Calculated properties

We ran RPBE on hexagonal Be2LuN2Cl (P-6m2, No. 187) (remark: doubtful) and found that its harmonic average of the effective mass of holes over crystal directions is 1.141 m_0.
When orthorhombic NaCaAsO4 (Pnma, No. 62) is calculated with HSEsol, the computed band gap is 5.4 eV.
When tetragonal strontium iron tantalum oxide Sr2FeTaO6 (P4/mmm, No. 123) (uniaxial strain ∥ [100]: -1.6%) is calculated with DFT-r2SCAN, the net magnetic moment μ is 0.5 Bohr magnetons per atom.
We ran DFT-r2SCAN on CaZnBiF (P4/nmm) and found that its conduction-band effective mass is 0.18 m_0.
When rhombohedral scandium gallium oxide Sc3GaO6 (R3, No. 146) is calculated with PET-OMat-S (machine-learned potential), the average volume per atom is 11 Å³/atom.
We ran PBE+SOC on a two-dimensional structure of platinum zirconium titanium sulfide PtZrTiS6 (both in-plane lattice constants changed by +3%) and found that its ionization potential is 6.4 eV.
When trigonal TiMoSeS (P3m1, No. 156) (uniaxial strain ∥ [11-20]: +1.5%) is calculated with DFT-PBE, the density of states within about 0.2 eV of the Fermi energy is 0.713 states/eV per atom and the avg. Fermi velocity vF is 3.716 10⁵ m/s.
When Al4TeSe2S (P3m1) is calculated with PBE+D3(BJ), the harmonic average of the effective mass of holes over crystal directions is 0.312 m_0.
When InGa3Se4 (P3m1) is calculated with r²SCAN+D3(BJ), the average volume per atom is 26 Å³/atom.
We ran DFT-r2SCAN on tetragonal cesium potassium cadmium selenide CsKCdSe2 (P-4m2, No. 115) and found that its harmonic average of the effective mass of holes over crystal directions is 1.282 m_0, its isotropic shear modulus μ (Hill approximation) is 8.26 GPa, its Hill Young's modulus EH is 22.41 GPa, its elastic constant C11 is 36.10 GPa and its elastic constant C12 is 20.02 GPa.
We ran DFT-PBEsol on cubic intermetallic Li3Ga (Fm-3m, No. 225) and found that its lowest zone-centre optic mode frequency (negative when imaginary) is 207.0 cm^-1.
We ran SevenNet-0 (machine-learned potential) on rhombohedral Zr3Ge3N8 (R3, No. 146) and found that its lowest zone-centre optic mode frequency (negative when imaginary) is 84.71 cm^-1.